Calculated properties

GGA-PBEsol gives Bi substituting for Te (site 2 of 2) in Ge6SSe3Te2 [P1] (1 in 8) (remark: doubtful: the cells may differ in a second way, such as a distortion that only some of them made, so their differences needn't come from the stated change) a lattice constant a of 4.009 Å, a lattice constant b of 8.009 Å, a lattice constant c of 8.948 Å, a mean distance from the doped site to its 6 nearest neighbours of 2.925 Å and a change in volume per atom of -0.098 %. r²SCAN predicts that substitutional Se on the Cl site in CrNa3Cl6 [P-31c, No. 163] (1 in 24) (remark: doubtful) has a lattice constant a of 6.814 Å, a lattice constant c of 12.12 Å, a mean distance from the doped site to its nearest neighbour of 2.411 Å and a change in volume per atom of 0.973 %. r²SCAN predicts that substitutional Y on the U site in InCo2U2 [P4/mbm, No. 127] (1 in 12) has a lattice constant a of 7.350 Å, a lattice constant c of 3.306 Å, a mean distance from the doped site to its 6 nearest neighbours of 2.937 Å and a change in volume per atom of 0.703 %. r²SCAN gives substitutional Hf on the Y site in ScYB4 [P6/mmm, No. 191] (1 in 9) a lattice constant a of 3.207 Å, a lattice constant c of 7.366 Å, a mean distance from the doped site to its 12 nearest neighbours of 2.646 Å and a change in volume per atom of -1.112 %. r²SCAN gives Pd2Ti3Hf [P4mm, No. 99] a lattice constant a of 3.141 Å, a lattice constant c of 10.20 Å, a density of 8.825 g/cm³, a mean distance to the nearest neighbour of 2.756 Å and a shortest distance between two atoms of 2.721 Å. r2SCAN+rVV10 predicts that Ta4WTe10 [Cm] has a lattice constant a of 6.335 Å, a lattice constant b of 3.657 Å and a lattice constant c of 35.00 Å. r²SCAN predicts that Sn3HfS5Se3 [Cm, No. 8] has a lattice constant a of 12.85 Å, a lattice constant b of 7.622 Å and a lattice constant c of 7.430 Å. HSE predicts that substitutional Cd on the Ga site in GeGa2O4 [Ama2, No. 40] (1 in 12) has a lattice constant a of 8.353 Å, a lattice constant b of 9.903 Å, a lattice constant c of 5.117 Å, a mean distance from the doped site to its 4 nearest neighbours of 2.168 Å and a change in volume per atom of 1.081 %. r²SCAN predicts that substitutional Nb on the Ti site in AlAuMoTi [Pmmm, No. 47] (1 in 8) has a lattice constant a of 3.437 Å, a lattice constant b of 4.106 Å, a lattice constant c of 4.436 Å, a mean distance from the doped site to its 12 nearest neighbours of 2.851 Å and a change in volume per atom of 0.521 %. r²SCAN predicts that Cu2BaGe [C2/m, No. 12] has a lattice constant a of 7.358 Å, a lattice constant b of 4.247 Å, a lattice constant c of 6.150 Å, a density of 6.352 g/cm³, a mean distance to the nearest neighbour of 2.650 Å and a mean distance from Ge to its 6 nearest neighbours of 2.477 Å. r²SCAN predicts that I substituting for S (site 2 of 3) in Cd5S3Te2 [R3m] (1 in 12) has a lattice constant a of 4.393 Å, a lattice constant c of 53.65 Å, a mean distance from the doped site to its 4 nearest neighbours of 3.027 Å and a change in volume per atom of 2.834 %. GGA-PBEsol predicts that substitutional Au on the Ni site (site 1 of 3) in Ni5Cr3 [Cmmm, No. 65] (1 in 20) (remark: doubtful) has a lattice constant a of 7.007 Å, a lattice constant b of 7.237 Å, a lattice constant c of 3.473 Å, a mean distance from the doped site to its 12 nearest neighbours of 2.576 Å and a change in volume per atom of 2.310 %.